[DD-PBE0 on r2SCAN geometries] added Al atom in a-GeS2, ε_F = E_g/2, referenced to the VBM (remark: not checked against measurements; a learned potential made the glass; the cell was lower at charge 0, which isn't counted; the guest binds to a flaw of the glass in some cells): equilibrium charge state = 1 e
[r2SCAN with semicore states] amorphous InGaZnO_x (In/Ga/Zn molar ratio 2/1/3), O atom (bonded to 2 Ga and 1 Zn at 1.86 to 1.93 Å), sample 4, generated by quenching, no defect introduced (remark: such values missed their lab check; a learned potential made the glass): ¹⁷O quadrupolar coupling constant C_Q = 5.71 MHz
[RPBE] cubic SrF2 (Fm-3m, no. 225), fluorite structure, (001)[100] shear, other stress components relaxed (remark: past the first instability in r2SCAN): true shear stress τ at γ = 28% = 5.66 GPa, true shear stress τ at γ = 31.5% = 6.03 GPa, true shear stress τ at γ = 35% = 6.25 GPa, true shear stress τ at γ = 38.5% = 6.33 GPa, true shear stress τ at γ = 42% = 6.27 GPa, true shear stress τ at γ = 45.5% = 6.12 GPa
[HSE06 hybrid DFT] β-Ga2O3 (C2/m), Mo on Ga's site, tetrahedral Ga site, charge +1, 2 unpaired electrons: shortest Mo–O interatomic distance = 1.85 Å, Mo–O stretching force constant for the nearest O atom = 19.2 eV/Å², interatomic distance r between Mo and its 2nd–4th closest O atoms = 1.92 Å, k_stretch(Mo–O) for the 2nd–4th closest O atoms to Mo = 14.9 eV/Å²
[HSE06 on r2SCAN geometries] amorphous InGaZnO_x (In/Ga/Zn molar ratio 3/1/1), H atom (neighbours Zn at 1.92 Å (which has 4 O), In at 1.95 Å (5 O), In at 2.11 Å (5 O); nearest O at 2.39 and 2.39 Å) at interstitial H (charge -1; as H on metal; nearest metals Zn at 1.9 Å, In at 1.9 Å, In at 2.1 Å, In at 3.1 Å and In at 3.2 Å) (remark: such values missed their lab check, which had only other elements; a learned potential made the glass; usually not the lowest form at this charge; includes a lasting rearrangement of the glass): C_Q (e²qQ/h) of ²H = -0.028 MHz, asymmetry parameter of the nuclear quadrupole interaction = 0.66
[DD-r2SCAN] zinc-blende InP (F-43m), S on P's site next to a vacancy of In, in its lowest form at each charge: lowest principal value of the force dipole tensor at defect charge q = -2, Fermi level at the top of the valence band (positive when it dilates the crystal) = -8.5 eV, median eigenvalue of P_ij for q = -2 and E_F = E_v (positive = lattice expansion) = -8.5 eV, highest principal component of the elastic dipole tensor, P_max (charge state -2, Fermi level at the valence band maximum, positive for expansion of the host) = -7.3 eV
[HSE06 hybrid DFT] interstitial oxygen in amorphous gallium zinc oxide (Ga:Zn = 1:1), mean over 4 sites with 1 Ga + 3 Zn around the defect's anion, Fermi level at the conduction band minimum, against ½O2 (remark: a learned potential made the glass; not checked against measurements, and a related check on crystals missed): ΔE_f (charge -2) = -1.98 eV
[r2SCAN meta-GGA] Nb, W substitutional (W_Nb) (remark: the same calculation in PBEsol missed its lab check): elastic dipole P, with P_ij = P δ_ij (positive for expansion of the host) = -2.8 eV